Computed values

Task: estimate the TPSS result for Al7Mo [#10].
Answer: electronic DOS in a window of about ±0.2 eV centered on the Fermi energy 0.505 states/eV per atom

Task: estimate the r²SCAN result for TaNi [P4/nmm].
Answer: electronic DOS in a window of about ±0.2 eV centered on the Fermi energy 0.512 states/eV per atom and mean magnitude of the group velocity on the Fermi surface 4.719 10⁵ m/s

Task: estimate the r²SCAN result for GaAuNi2 [#225].
Answer: electronic DOS in a window of about ±0.2 eV centered on the Fermi energy 0.558 states/eV per atom and mean magnitude of the group velocity on the Fermi surface 5.661 10⁵ m/s

Task: estimate the AM05 result for LaCo2Ga2B [P4/mmm].
Answer: electronic DOS in a window of about ±0.2 eV centered on the Fermi energy 0.592 states/eV per atom, degree of spin polarisation around EF 18.81 % and largest local magnetic moment (spin contribution) 0.680 Bohr magnetons

Task: estimate the PBEsol result for In2Ga3P4Sb [#44] (constrained to the Ga3In2As4Sb lattice).
Answer: electronic DOS in a window of about ±0.2 eV centered on the Fermi energy 0.046 states/eV per atom

Task: estimate the r²SCAN result for Nb2GaC MAX phase [P63/mmc] (-1.2% biaxial strain in the (11-20) plane).
Answer: electronic DOS in a window of about ±0.2 eV centered on the Fermi energy 0.421 states/eV per atom, elastic strain energy 4.572 meV per atom and mean in-plane normal stress in the tension-positive convention -4.396 GPa

Q: What does AM05 give for ZnAu2Pd2 [#139]?
A: The electronic DOS in a window of about ±0.2 eV centered on the Fermi energy is 0.253 states/eV per atom.

Q: What does r²SCAN+rVV10 give for ScS [P63/mmc]?
A: The electronic DOS in a window of about ±0.2 eV centered on the Fermi energy is 0.534 states/eV per atom and the mean magnitude of the group velocity on the Fermi surface is 4.354 10⁵ m/s.